Calculated properties

compound	symmetry	case	method	remark	result
Ca5MgTe5S	Cm	-1.5% biaxial strain in the (100) plane	HSE06 hybrid DFT	-	maximum first-shell bond length around calcium 3.297 Å; strain along the (100) plane normal 1.072 %
YGaO3	Imma	-	HSE06 hybrid DFT	-	atomic volume 11 Å^3/atom
UCu$_2$P$_2$O$_{10}$	C2/m, No. 12	-	HISS	-	atomic volume 13 Å^3/atom
Mn$_2$MoN	R3m, No. 160	ε$_{biax}$ = +1% in the (11$\bar{2}$0) plane	CHGNet 0.3.0 (machine-learned potential)	-	strain energy per atom 1.392 meV/atom; average in-plane stress (tensile positive) 1.897 GPa
C$_7$H$_8$O$_2$Te	P$\bar{1}$, No. 2	-	HISS+SOC	-	theoretical band gap E$_g$ 3.1 eV
NbTa	Cmmm, No. 65	-	vdW-DF-cx	-	theoretical band gap E$_g$ 0.0 eV
CoNi2Pd	P4/mmm	-2% biaxial strain in the (001) plane	EAM (force field)	-	strain energy per atom 4.761 meV/atom; average in-plane stress (tensile positive) -3.380 GPa
In4NAs3	Pmm2	+1.5% biaxial strain in the (001) plane	r2SCAN meta-GGA	-	unit-cell edge length a 4.176 Å; cell parameter along the b axis 8.452 Å; c 5.652 Å; calculated density 5.810 g cm⁻³; mean NN distance 2.422 Å; shortest In nearest-neighbour distance 2.203 Å
Ti$_3$Si$_5$C$_8$	P3m1, No. 156	-	HSE06 hybrid DFT	-	theoretical band gap E$_g$ 1.4 eV
Ru$_3$OsTe$_4$Se$_4$	C2/m, No. 12	uniaxial [100] strain of +1.5%	r2SCAN meta-GGA	-	maximum first-shell bond length around osmium 2.612 Å; average Poisson strain -0.387 %
C$_{24}$H$_{18}$N$_6$	P$\bar{1}$, No. 2	ε$_{biax}$ = -1.2% in the (010) plane	rVV10	-	strain energy per atom 0.247 meV/atom; average in-plane stress (tensile positive) -0.317 GPa
CoNi3Pd2	P3m1	-	r2SCAN meta-GGA	-	near-Fermi-level density of states (DOS, window half-width ≈ 0.2 eV) 1.006 states/eV per atom; spin polarization near the Fermi level -65.73 %; maximum local spin moment 1.969 μB
BaCoC2O6	R-3m	spins alternating (0001) planes	r2SCAN meta-GGA	doubtful: the cells may be in different spin or electronic states, so their differences needn't come from the stated change	theoretical band gap E$_g$ 0.0 eV
YNaSn$_2$S$_4$	P2/m, No. 10	-	r2SCAN meta-GGA	-	enthalpy of formation -1.2 eV per atom
CuGePS	R3m, No. 160	[0001]–[1$\bar{1}$00] shear strain: +3%	rMS-RPBEl	-	near-Fermi-level density of states (DOS, window half-width ≈ 0.2 eV) 0.044 states/eV per atom
RuAsS	P2$_1$, No. 4	in the unit cell of RuAsSe	GLLB-SC	-	electron effective mass m* 0.86 m_0
FeAgO$_4$	I$\bar{4}$, No. 82	-	DFT (PBEsol)	-	theoretical band gap E$_g$ 0.0 eV
Cu$_3$Fe$_2$Co	Pm, No. 6	at p = 2 GPa	r2SCAN meta-GGA	-	net spin moment 1.2 μ_B/atom
MoRu$_{12}$	Im$\bar{3}$, No. 204	ε$_{biax}$ = -0.75% in the (001) plane	r2SCAN meta-GGA	-	atomic volume 14 Å^3/atom
KOsOBr$_4$	C2/m, No. 12	uniaxial [001] strain of -0.8%	rev-vdW-DF2	-	atomic volume 25 Å^3/atom
MnZnGa4O8	F-43m	-1% biaxial strain in the (111) plane	DFT (PBEsol)	doubtful	m$_h$* (harmonic average over directions) 3.530 m_0
Nb3In	P4/mmm	-	HSE06 hybrid DFT	-	enthalpy of formation -0.1 eV per atom
ZrCuSi	P6$_3$/mmc, No. 194	-	HSE12s	-	theoretical band gap E$_g$ 0.0 eV
IrNi8	I4/mmm	-	HSEsol	-	net spin moment 0.9 μ_B/atom